Computed values

According to Boltzmann transport at a constant relaxation time (r2SCAN's bands fitted to HSE06's, with spin-orbit coupling), tetragonal AgCuHgSnTe4 (I-4) has a complexity factor with 10²⁰ holes per cm³ at 300 K of 1.6.